Nb3Mo (Fm-3m) by isotropic Eliashberg theory in PBEsol → superconducting critical temperature T_c from the isotropic Eliashberg equations 4.2 K; vs observed: Nb0.75Mo0.25 (alloy, bcc, Im-3m): superconducting temperature = 3.4 K
Hf3TiN4 (R-3m) by isotropic Eliashberg theory in r²SCAN → superconducting critical temperature T_c from the isotropic Eliashberg equations 11.7 K
ZrNb2C3 (P-3m1), spin-orbit: if heavy by isotropic Eliashberg theory in r²SCAN → superconducting critical temperature T_c from the isotropic Eliashberg equations 8.3 K
TaGe (Pnma) by isotropic Eliashberg theory in PBEsol → superconducting critical temperature T_c from the isotropic Eliashberg equations 9.0 K
Ti6C3O2 (C2/m) by isotropic Eliashberg theory in r²SCAN → superconducting critical temperature T_c from the isotropic Eliashberg equations 0.0 K
Sc5SbSe5 (Cm), spin-orbit: if heavy by Eliashberg theory (on r²SCAN's linear response, with PBEsol's spin-orbit correction) → superconducting critical temperature T_c from the isotropic Eliashberg equations 0.0 K, anisotropic Eliashberg Tc with the r2SCAN functional (incl. SOC correction, if any) 0.0 K, λ_ep 0.31, α²F-weighted log-average phonon energy from r2SCAN, including any correction for SOC 19.0 meV, r2SCAN electronic specific heat coefficient γ, including any spin-orbit correction 14.12 mJ/(mol K²), λ⟨ω²⟩ (r2SCAN, with any SOC correction) 139 meV²
Pr2Er3Se6 (C2/m) by isotropic Eliashberg theory in r²SCAN → superconducting critical temperature T_c from the isotropic Eliashberg equations 0.3 K
Ta2Te (P4/nmm) by isotropic Eliashberg theory in r²SCAN → superconducting critical temperature T_c from the isotropic Eliashberg equations 11.1 K
PrPtAl (P-62m) by isotropic Eliashberg theory in r²SCAN → superconducting critical temperature T_c from the isotropic Eliashberg equations 4.4 K
Pt2SnBi (P-6m2) by isotropic Eliashberg theory in r²SCAN → superconducting critical temperature T_c from the isotropic Eliashberg equations 0.3 K
spinel CuRh2S4 (Fd-3m) by isotropic Eliashberg theory in r²SCAN → superconducting critical temperature T_c from the isotropic Eliashberg equations 3.1 K; vs observed: superconducting temperature = 4.8 K
Nb4BeC2 (Cmcm) by isotropic Eliashberg theory in r²SCAN → superconducting critical temperature T_c from the isotropic Eliashberg equations 0.2 K
TiNb5C5 (Cm) by isotropic Eliashberg theory in PBEsol → superconducting critical temperature T_c from the isotropic Eliashberg equations 0.0 K
Ti2ZnN MAX phase, spin-orbit: if heavy by isotropic Eliashberg theory in r²SCAN → superconducting critical temperature T_c from the isotropic Eliashberg equations 0.7 K
trinickel disulfide (R32) by isotropic Eliashberg theory in r²SCAN → superconducting critical temperature T_c from the isotropic Eliashberg equations 0.0 K
ZrRu3C (Pm-3m) by isotropic Eliashberg theory in r²SCAN → superconducting critical temperature T_c from the isotropic Eliashberg equations 0.0 K
Sc3Sb2Se (P-3m1), spin-orbit: if heavy by Eliashberg theory (on r²SCAN's linear response, with PBEsol's spin-orbit correction) → superconducting critical temperature T_c from the isotropic Eliashberg equations 0.0 K, anisotropic Eliashberg Tc with the r2SCAN functional (incl. SOC correction, if any) 0.0 K, λ_ep 0.26, α²F-weighted log-average phonon energy from r2SCAN, including any correction for SOC 18.0 meV, r2SCAN electronic specific heat coefficient γ, including any spin-orbit correction 5.93 mJ/(mol K²), λ⟨ω²⟩ (r2SCAN, with any SOC correction) 104 meV²
Ti2CN (P4/mmm) by isotropic Eliashberg theory in r²SCAN → superconducting critical temperature T_c from the isotropic Eliashberg equations 2.6 K
La4P2Cl3 (P-3m1) by isotropic Eliashberg theory in r²SCAN → superconducting critical temperature T_c from the isotropic Eliashberg equations 0.9 K
MnP-type MoAs (Pnma) by isotropic Eliashberg theory in r²SCAN → superconducting critical temperature T_c from the isotropic Eliashberg equations 1.3 K
ScIn2Se4 (R-3m) by isotropic Eliashberg theory in r²SCAN → superconducting critical temperature T_c from the isotropic Eliashberg equations 6.4 K
Mo3B2 (P4/mbm) by isotropic Eliashberg theory in r²SCAN → superconducting critical temperature T_c from the isotropic Eliashberg equations 6.8 K
Ti6ON5 (C2/m) by isotropic Eliashberg theory in r²SCAN → superconducting critical temperature T_c from the isotropic Eliashberg equations 17.8 K
trigonal dititanium carbide (R-3m), spin-orbit: if heavy by isotropic Eliashberg theory in r²SCAN → superconducting critical temperature T_c from the isotropic Eliashberg equations 0.5 K
Sc3Hf4N8 (C2/m) by isotropic Eliashberg theory in r²SCAN → superconducting critical temperature T_c from the isotropic Eliashberg equations 0.0 K
Zr2CO (C2/c) by isotropic Eliashberg theory in r²SCAN → superconducting critical temperature T_c from the isotropic Eliashberg equations 2.6 K
CaY3In4 (R-3m) by isotropic Eliashberg theory in r²SCAN → superconducting critical temperature T_c from the isotropic Eliashberg equations 0.2 K
TiNbB (Cmcm), spin-orbit: if heavy by isotropic Eliashberg theory in r²SCAN → superconducting critical temperature T_c from the isotropic Eliashberg equations 9.1 K
Y4ZnS2 (Cmcm) by isotropic Eliashberg theory in r²SCAN → superconducting critical temperature T_c from the isotropic Eliashberg equations 1.3 K